isolated slab with 6 metal-atom layers built from bulk ferroelectric Pca21 HfO₂ in the (001) orientation, c-axis polarization, 1×2 cell (52 Å²) containing 1 O vacancy and 2 Lu in place of Hf, the dopants in the outermost cation plane on the P− side, with 2 OH⁻ adsorbed on P+ and 2 H⁺ on P−
functional: r2SCAN+rVV10
remark: this method missed its lab check
segregation energy from the film's middle (negative if favorable): -0.183 eV per Lu